a-InGaZnO4 model prepared by cooling at 270 K/ps, O atom (bonded to 1 In and 2 Ga; 3.53 Å from the defect) at interstitial H (charge +1; as a hydroxyl; nearest metals Ga at 2.3 Å, In at 2.5 Å, Ga at 2.5 Å, Zn at 2.6 Å and Ga at 2.7 Å) by r²SCAN (remark: such values missed their lab check; a learned potential made the glass) -> C_Q(¹⁷O) 5.71 MHz, electric-field-gradient (EFG) asymmetry η 0.25